First-principles data

NiGeP3(0 1 0) (space group No. 9), film thickness 5.3 Å by PBEsol => density of states within about 0.2 eV of the Fermi energy 0.530 states/eV per atom
WMnNi2 (space group No. 139) by r2SCAN => density of states within about 0.2 eV of the Fermi energy 0.558 states/eV per atom, mean Fermi velocity ⟨vF⟩ 3.740 10⁵ m/s, spin polarisation of the electronic states near the Fermi level -27.58 %, maximum site-projected spin moment 2.628 μB
Ni2AgIn2 (space group No. 156) by HSE06 => density of states within about 0.2 eV of the Fermi energy 0.420 states/eV per atom
SrCo2Ga2 (space group No. 129) by PBEsol+SOC => density of states within about 0.2 eV of the Fermi energy 0.647 states/eV per atom
L12 NbIr3(3 1 1), film thickness 5.9 Å by HSE06 => density of states within about 0.2 eV of the Fermi energy 0.823 states/eV per atom
GeSiC (space group I-4m2), (100) surface, 8.3 Å film by r2SCAN => density of states within about 0.2 eV of the Fermi energy 0.193 states/eV per atom
Np2Ni2In(1 0 0) (space group No. 127), film thickness 7.0 Å by vdW-DF2 (remark: not the ground state) => density of states within about 0.2 eV of the Fermi energy 1.530 states/eV per atom, spin polarisation of the electronic states near the Fermi level 52.44 %, maximum site-projected spin moment 3.822 μB
Heusler ScCu2Ga(1 1 0), film thickness 10.8 Å by HISS => density of states within about 0.2 eV of the Fermi energy 0.341 states/eV per atom
V4SiSb2(1 0 1) (space group No. 140), film thickness 10.5 Å by GAM => density of states within about 0.2 eV of the Fermi energy 0.985 states/eV per atom
CoCu (space group No. 166) by HSE06 (remark: doubtful: the cells may be in different spin or electronic states, so their differences needn't come from the stated change) => density of states within about 0.2 eV of the Fermi energy 0.338 states/eV per atom, spin polarisation of the electronic states near the Fermi level -35.13 %
Fe2Ir5Ni2 (space group No. 12) by HISS (remark: not the ground state) => density of states within about 0.2 eV of the Fermi energy 0.422 states/eV per atom, spin polarisation of the electronic states near the Fermi level -12.78 %, maximum site-projected spin moment 3.556 μB
ScInMnSe3(1 1 0) (space group No. 63), film thickness 3.7 Å by PBEsol (remark: not the ground state) => density of states within about 0.2 eV of the Fermi energy 0.273 states/eV per atom, spin polarisation of the electronic states near the Fermi level -22.38 %, maximum site-projected spin moment 3.836 μB
Ta8Zn, (110) film, about 14 Å thick by LDA => density of states within about 0.2 eV of the Fermi energy 0.951 states/eV per atom
PtGaSi(1 0 1) (space group No. 129), film thickness 10.1 Å by r2SCAN+rVV10 (remark: doubtful) => density of states within about 0.2 eV of the Fermi energy 0.451 states/eV per atom
TaMn, (110)-cut slab, ca. 13 Å thick by PBEsol => density of states within about 0.2 eV of the Fermi energy 0.850 states/eV per atom
Hf2TaGe6(0 0 1) (space group No. 21), film thickness 6.9 Å by HSE03 (remark: doubtful) => density of states within about 0.2 eV of the Fermi energy 0.524 states/eV per atom
Zr2BN (space group Cmcm), (001) surface, 4.8 Å film by PBEsol => density of states within about 0.2 eV of the Fermi energy 0.618 states/eV per atom
AlBiS2(11-20) (space group No. 166), film thickness 5.2 Å by PBEsol => density of states within about 0.2 eV of the Fermi energy 0.058 states/eV per atom
WSi, (101)-cut slab, ca. 11 Å thick, outermost silicon exchanged for aluminum by r2SCAN => density of states within about 0.2 eV of the Fermi energy 0.446 states/eV per atom
HfPt3Pd4(0 1 0) (space group No. 71), film thickness 6.0 Å by r2SCAN => density of states within about 0.2 eV of the Fermi energy 0.894 states/eV per atom
W5Ag3(1 0 0) (space group No. 71), film thickness 6.7 Å by rev-vdW-DF2 (remark: doubtful: the cells may differ in a second way, such as a distortion that only some of them made, so their differences needn't come from the stated change) => density of states within about 0.2 eV of the Fermi energy 0.750 states/eV per atom
Nb2Mo2CN3(1 1 0) (space group No. 10), film thickness 5.1 Å by HSEsol => density of states within about 0.2 eV of the Fermi energy 0.423 states/eV per atom
TiNbMnRu (space group No. 99) by HSE06 => density of states within about 0.2 eV of the Fermi energy 0.216 states/eV per atom
Sc6O5(0 1 0) (space group No. 12), film thickness 4.7 Å by mTASK => density of states within about 0.2 eV of the Fermi energy 0.491 states/eV per atom